Simulation summary

When an isolated Nb solute atom in CaV$_{3}$Sb$_{4}$ [No. 69] is calculated with r²SCAN (remark: it replaces V; with a chemical potential of -0.47 eV for the replaced atom), the heat of solution with respect to the pure elemental solute is -0.53 eV.

We ran r²SCAN on a dilute B solute on P's site in pyrite-type SiP2 [Pa-3] (remark: with a chemical potential of -0.07 eV for the replaced atom) and found that its heat of solution with respect to the pure elemental solute is 1.74 eV.

We ran r²SCAN on a dilute Mg solute in Ti3VN4 [Pm-3m] (remark: it replaces V; with a chemical potential of -1.68 eV for the replaced atom) and found that its heat of solution with respect to the pure elemental solute is -1.65 eV.

We ran r²SCAN on an isolated Si solute atom in L10 NiCu (remark: it replaces Cu; with a chemical potential of 0.0 eV for the replaced atom) and found that its heat of solution with respect to the pure elemental solute is -1.81 eV.

We ran r²SCAN on an isolated Cu solute atom in B20 MnSi (remark: it replaces Mn; with a chemical potential of -0.6 eV for the replaced atom) and found that its heat of solution with respect to the pure elemental solute is 0.55 eV.

When a dilute P solute in Zr4Fe2N [Fd-3m] is calculated with r²SCAN (remark: it replaces Fe; with a chemical potential of -0.3 eV for the replaced atom), the heat of solution with respect to the pure elemental solute is -3.01 eV.

We ran r²SCAN on a dilute Al solute in rock-salt MnN [Fm-3m] (remark: it replaces Mn; with a chemical potential of -0.57 eV for the replaced atom) and found that its heat of solution with respect to the pure elemental solute is -1.89 eV.

We ran r²SCAN on an isolated Ag solute atom in MnPt [No. 123] (remark: it replaces Mn; with a chemical potential of -1.23 eV for the replaced atom) and found that its heat of solution with respect to the pure elemental solute is 0.08 eV.

When the dilute $\mathrm{O_{B}}$ defect in Ti$_{3}$B$_{4}$ [No. 71] is calculated with r²SCAN (remark: with a chemical potential of -1.59 eV for the replaced atom), the heat of solution with respect to the pure elemental solute is -2.80 eV.

When an isolated Zn solute atom in hexagonal close-packed Zr is calculated with r²SCAN (remark: it replaces Zr), the heat of solution with respect to the pure elemental solute is -0.19 eV, the enthalpy of solution at saturation is 0.45 eV, the volume change is -10.6 Å³ per solute atom and the E$_{bind}$ of the solute with its most strongly bound neighboring vacancy is 0.03 eV.

When an isolated Cu solute atom in CrB-type TaB is calculated with r²SCAN (remark: it replaces B; with a chemical potential of -1.6 eV for the replaced atom), the heat of solution with respect to the pure elemental solute is 0.98 eV.

We ran r²SCAN on a dilute Ni solute in Pd2Si [P-62m] (remark: it replaces Pd; with a chemical potential of -1.02 eV for the replaced atom) and found that its heat of solution with respect to the pure elemental solute is -0.71 eV.

When a dilute Mg solute on Ta's site in Ta5B6 [Cmmm] is calculated with r²SCAN (remark: with a chemical potential of -1.31 eV for the replaced atom), the heat of solution with respect to the pure elemental solute is 0.07 eV.

We ran r²SCAN on a dilute Cu solute in Ti3AlC4 [Pm-3m] (remark: it replaces C; with a chemical potential of 0.0 eV for the replaced atom) and found that its heat of solution with respect to the pure elemental solute is 1.15 eV.

When an isolated Mn solute atom in TiS [No. 187] is calculated with r²SCAN (remark: it replaces Ti; with a chemical potential of -1.56 eV for the replaced atom), the heat of solution with respect to the pure elemental solute is 0.50 eV.

We ran r²SCAN on a dilute In solute in η-Ta2N3 [Pnma] (remark: it replaces Ta; Another defect let the crystal relax to a form that is 3 meV per atom lower, so the crystal may be unstable, though in a metal so small a gain may come from the sampling of k-points; with a chemical potential of -1.7 eV for the replaced atom) and found that its heat of solution with respect to the pure elemental solute is 3.15 eV.